formula; space group; theory; result
C13H10O3S4; P-1, #2; r²SCAN+rVV10; "electron mass 9° off the [011] direction 1.9 m_0; electron effective mass at 9° from the normal to the bc plane 15 m_0"
Sm2ZrS5; Pnma, #62; r²SCAN; "electron effective mass along [010] 0.49 m_0; electron effective mass along the c axis 0.89 m_0; effective mass of electrons along the crystallographic a axis 0.96 m_0"
IrSCl; P3m1, #156; r²SCAN+rVV10; "ab-plane effective electron mass 1.6 m_0; electron effective mass along the c axis 1.2 m_0"
AgTiWO6; C2/c; r²SCAN; "electron mass 24° off the [101] direction 1.1 m_0; electron effective mass along [010] 4.3 m_0; electron mass 9° off the [10−1] direction 4.7 m_0"
Na2PdF4; P21/c, #14; r²SCAN; electron effective mass along [010] 5.9 m_0
MgInGaTe4; I-4, #82; r²SCAN+rVV10; "ab-plane effective electron mass 0.45 m_0; electron effective mass along the c axis 0.81 m_0"
V4OF11; P1, #1; r²SCAN+U; "electron mass 10° off the [1−10] direction 15 m_0; electron mass 7° off the [110] direction 49 m_0"
Sr2CaWO6; Pmmn; r²SCAN; "electron effective mass along [010] 0.98 m_0; effective mass of electrons along the crystallographic a axis 1.1 m_0; electron effective mass along the c axis 1.4 m_0"
MgGa2S4; I-42m; r²SCAN; "ab-plane effective electron mass 0.24 m_0; electron effective mass along the c axis 0.30 m_0"
RbScO2; R-3m, #166; r²SCAN; "ab-plane effective electron mass 0.59 m_0; electron effective mass along the c axis 0.77 m_0"
Bi2CoGaO6; Cm, #8; r²SCAN+U; "electron effective mass m_e* at 6° from the (001) normal 1.2 m_0; electron effective mass along [010] 1.4 m_0; electron effective mass m_e* at 6° from a 2.3 m_0"
rhodium(III) fluoride (RhF3); Pnma, #62; r²SCAN; "electron effective mass along [010] 1.9 m_0; electron effective mass along the c axis 3.5 m_0; effective mass of electrons along the crystallographic a axis 5.6 m_0"
LaPtCl; R-3m; r²SCAN+rVV10; "ab-plane effective electron mass 2.7 m_0; electron effective mass along the c axis 42 m_0"
CoGa2O4; Imma; r²SCAN+U; "effective mass of electrons along the crystallographic a axis 0.27 m_0; electron effective mass along the c axis 0.28 m_0; electron effective mass along [010] 0.30 m_0"
VOF2; P1; r²SCAN+U; "electron mass 19° off the [11−1] direction 8.1 m_0; electron mass 30° off the [111] direction 17 m_0; electron mass 6° off the [1−10] direction 45 m_0"
perovskite neodymium scandium oxide; -; r²SCAN; "electron effective mass along [010] 1.2 m_0; effective mass of electrons along the crystallographic a axis 2.4 m_0; electron effective mass along the c axis 3.0 m_0"
SrAcCrO4; I4mm, #107; r²SCAN+U; "ab-plane effective electron mass 0.51 m_0; electron effective mass along the c axis 0.87 m_0"
SrS2O7; P-1; r²SCAN; "electron mass 15° off the [110] direction 0.55 m_0; electron mass 16° off the [101] direction 0.70 m_0; electron mass 23° off the [1−1−1] direction 0.72 m_0"
BaAgZr2F11; I41/a, #88; r²SCAN; ab-plane effective electron mass 31 m_0
EuAl2Te4; P4/nbm; r²SCAN+rVV10; "ab-plane effective electron mass 0.32 m_0; electron effective mass along the c axis 0.24 m_0"
In2BP3O12; P63/m; r²SCAN; "ab-plane effective electron mass 0.62 m_0; electron effective mass along the c axis 0.50 m_0"
K2U2VSe6; C2/m; r²SCAN+rVV10; "electron effective mass along [010] 1.2 m_0; effective mass of electrons along the crystallographic a axis 2.0 m_0; conduction-band effective mass normal to the (001) plane 40 m_0"
MgNi2O4; P-1, #2; r²SCAN+U; "effective electron mass along a direction 10° from [010] 2.0 m_0; electron mass 35° off the [11−1] direction 7.2 m_0; electron mass 30° off the [101] direction 45 m_0"
AgSiBO4; I-4, #82; r²SCAN; "ab-plane effective electron mass 0.50 m_0; electron effective mass along the c axis 0.54 m_0"
Na4PtSc3O8; C2/m; r²SCAN; "effective mass of electrons along the crystallographic a axis 1.2 m_0; electron effective mass along [010] 4.2 m_0; conduction-band effective mass normal to the (001) plane 27 m_0"
Na4Pa3UN8; R-3m, #166; r²SCAN; "ab-plane effective electron mass 17 m_0; electron effective mass along the c axis 22 m_0"
Rb4PrHo3Se8; R-3m, #166; r²SCAN+rVV10; "ab-plane effective electron mass 0.49 m_0; electron effective mass along the c axis 0.72 m_0"
CuMn2V3(PO4)6; P1; r²SCAN+U; electron effective mass at 5° from the normal to the bc plane 17 m_0
Na8Fe2O7; P21/c, #14; r²SCAN+U; "electron effective mass m_e* at 2° from a 0.53 m_0; electron effective mass along [010] 0.56 m_0; electron effective mass m_e* at 2° from the (001) normal 0.59 m_0"
CoCrPaO6; P-1; r²SCAN+U; "effective mass of electrons (26° from the normal to the a–c plane) 9.9 m_0; electron mass 4° off the [011] direction 16 m_0; electron effective mass at 23° from the normal to the bc plane 36 m_0"
SrEuCl4; P4/mmm, #123; r²SCAN+rVV10; "ab-plane effective electron mass 0.64 m_0; electron effective mass along the c axis 0.95 m_0"
Gd(NO3)3·6H2O; P-1, #2; r²SCAN+rVV10; "electron effective mass m_e* at 2° from a 8.1 m_0; electron mass 21° off the [1−10] direction 45 m_0"